DFT results

DFT-r2SCAN gives an O atom (bonded to 2 Ga and 1 Zn at 1.83 to 1.94 Å) in amorphous InGaZnO4 (defect-free, quenched sample 4) (remark: such values missed their lab check; a learned potential made the glass) a nuclear quadrupole coupling constant C_Q of ¹⁷O of 6.09 MHz and a η (EFG) of 0.06.